First-principles data

compound  symmetry  system  functional  remark  E_form [eV]
MgCuO3  R-3  neutral O vacancy, 40-atom cell, from the pure elements  DFT (r2SCAN)  -  0.3
MnCr2O4 (manganese chromite)  I41md  neutral Cr monovacancy, 28-atom supercell, referenced to the pure elements  DFT (PBEsol)  -  3.2
Al2SbP  P-4m2  neutral Al-on-Sb antisite, 32-atom cell, from the pure elements  MACE-MPA-0 (machine-learned potential)  -  1.4
ZrSnS4  P-3m1  neutral S-on-Sn antisite, 24-atom supercell, referenced to the pure elements  PBE+D3(BJ)  -  2.8
A15 Zr3Au  -  neutral C interstitial, Zr-rich environment, 32 atoms per supercell  DFT-LDA  doubtful: it includes the strain energy of another functional's geometry  0.9
WMoO4  P-6m2  neutral Mo self-interstitial, 24-atom supercell, referenced to the pure elements  DFT-LDA  doubtful: it includes the strain energy of another functional's geometry  4.0
BaTaO3  Pm-3m  neutral Ta vacancy, 35-atom cell, from the pure elements  DFT (PBEsol)  -  1.2
Cd4Zn4STe7  P1  neutral Cd monovacancy (site 3 of 4), 32-atom supercell, referenced to the pure elements  DFT (PBE)  -  2.2
Li2CuMoWO8  P1  neutral Li monovacancy (site 1 of 2), 26-atom supercell, referenced to the pure elements  r2SCAN+rVV10  doubtful: it includes the strain energy of another functional's geometry  5.0
SnGeO4  Cmmm  neutral Sn-on-Ge antisite, 24-atom supercell, referenced to the pure elements  DFT (r2SCAN)  doubtful: it includes the strain energy of another functional's geometry  -0.1
Nb4CoP  P4/mcc  neutral P monovacancy, 24-atom supercell, referenced to the pure elements  PET-OMat-S (machine-learned potential)  -  2.9
LaPd2As2  I4/mmm  neutral La self-interstitial, 25-atom supercell, referenced to the pure elements  r2SCAN+rVV10  doubtful: it includes the strain energy of another functional's geometry  2.1
chalcopyrite copper gallium sulfide  -  neutral Ga self-interstitial, 32-atom supercell, referenced to the pure elements  MACE-MPA-0 (machine-learned potential)  -  2.6
Al3N2As  Imm2  neutral As-on-Al antisite (4-fold site), 30-atom cell, from the pure elements  MACE-MPA-0 (machine-learned potential)  -  3.0
TiPtSi  Pnma  neutral Pt-on-Ti antisite, 24-atom supercell, referenced to the pure elements  DFT (PBEsol)  doubtful: it includes the strain energy of another functional's geometry  2.0
Mo2Se3Te  P3m1  neutral Se vacancy (site 3 of 3), under -1.5% of biaxial strain in the (0001) plane, 24-atom cell, from the pure elements  PBE+D3(BJ)  -  3.1
LaScH4  R-3m  neutral H monovacancy (4-fold site), 24-atom supercell, referenced to the pure elements  DFT (PBE)  -  1.2
Ge3Si3N8  P-6  neutral Si-on-Ge antisite, 42-atom cell, from the pure elements  DFT (PBEsol)  -  -2.5
HfSn2S5Se  P3m1  neutral S-on-Se antisite, 36-atom cell, from the pure elements  r2SCAN+D3(BJ)  -  -0.3
In2Ga3Al2As7  P1  neutral As monovacancy (next to 2 Ga and 2 In), 28-atom supercell, referenced to the pure elements  DFT (r2SCAN)  doubtful: it includes the strain energy of another functional's geometry  3.0
GaAlSb2  R3m  neutral Sb vacancy (next to 1 Al and 3 Ga), 28-atom cell, from the pure elements  DFT-LDA  -  3.3
Sc7InN8  C2/m  neutral N monovacancy (site 3 of 3), 32-atom supercell, referenced to the pure elements  PET-OMat-S+D3(BJ) (machine-learned potential)  -  3.1
Al2SeS  R3m  neutral Se-on-S antisite (site 2 of 2), 32-atom supercell, referenced to the pure elements  PBE+D3  doubtful: it includes the strain energy of another functional's geometry  0.5
GeSi5N8  Pm  neutral Ge self-interstitial, 28-atom supercell, referenced to the pure elements  DFT (PBE)  -  5.7
TiTaSi4  F222  neutral Ti-on-Ta antisite, 36-atom supercell, referenced to the pure elements  DFT (PBE)  doubtful: it includes the strain energy of another functional's geometry  -0.3
In4Al2PSb5  P3m1  neutral P-on-In antisite (site 3 of 4), 36-atom supercell, referenced to the pure elements  PBE+D3(BJ)  doubtful: it includes the strain energy of another functional's geometry  1.4
In2GaSb3  P3m1  neutral In monovacancy (site 2 of 2), 24-atom supercell, referenced to the pure elements  DFT (r2SCAN)  -  2.6
NiO (nickel oxide)  R-3m  neutral O self-interstitial, Ni-rich environment, 28 atoms per supercell  DFT (PBE)  -  3.0
Al2AsPO8  P222  neutral As-on-Al antisite (site 2 of 2), 24-atom supercell, referenced to the pure elements  PBE+D3(BJ)  -  6.0
AgAuO  Cmme  neutral Au-on-Ag antisite, 24-atom supercell, referenced to the pure elements  DFT (r2SCAN)  -  0.4
GeSe (germanium selenide)  -  neutral Ge monovacancy in a sheet, Se-rich environment, 36 atoms per supercell  DFT (PBEsol)  -  0.5
Ge3N4 (germanium nitride)  I-43d  neutral Ge monovacancy, N-rich environment, 28 atoms per supercell  DFT (r2SCAN)  doubtful: it includes the strain energy of another functional's geometry  7.7